formula, space group, case, theory, remark, result
ditantalum silicide, I4/mcm, "suspended 0.83 nm diameter [100]-oriented nanowire, 21 atoms per repeat, as Ta14Si7", PBEsol + non-self-consistent spin-orbit coupling on rescaled r2SCAN geometries, functionals differ widely on its moments, "g(EF), electronic density of states per atom at the Fermi level 0.643 states/(eV atom)"
amorphous VSi2, -, "melt-quenched, begun with parallel moments", LDA on PBEsol geometries, not fully relaxed; a learned potential made the glass, total DOS per atom at the Fermi energy 0.60 states/(eV atom); energy above the P6222 crystal 0.381 eV/atom
aluminium, Fm-3m, "randomly distributed substitutional Re on Al sites, 2.9 per 100 lattice sites", r2SCAN on PBEsol geometries, -, "g(EF), electronic density of states per atom at the Fermi level 0.36 states/(eV atom)"
ScAl2, Fd-3m, "freestanding 1.07 nm thick membrane with (100) surface orientation, made, 11 atomic layers, both faces Al-terminated", RPBE on rescaled r2SCAN geometries, -, "g(EF), electronic density of states per atom at the Fermi level 0.789 states/(eV atom)"
ruthenium monoaluminide, Pm-3m, "chemical (antisite) disorder, long-range order parameter 0.00, where 1 is ordered and 0 random, begun with parallel moments", PBEsol, "a cell changed shape, which a film might not allow; it may no longer have this structure; relaxed without spin", "g(EF), electronic density of states per atom at the Fermi level 0.67 states/(eV atom); total energy per atom referenced to the perfect lattice 0.326 eV per atom"